Simulation summary

1. ordered OsAs0.5P1.5 (110) [Pm]: r²SCAN+rVV10 (remark: may be polar) E_surf 1.97 J m⁻²
2. Hg2Ti4N3 [P-3m1]: r2SCAN bulk modulus K 164 GPa
3. Be2B2O5 [P2_1]: HSE06 calculated smallest valence-to-conduction band separation at the same k-point 10.45 eV, density 3.13 g/cm³, signed distance to the hull of all other phases (positive above) 32 meV/atom
4. FeC [F-43m]: r²SCAN+rVV10 magnetization M 0.00 μB per atom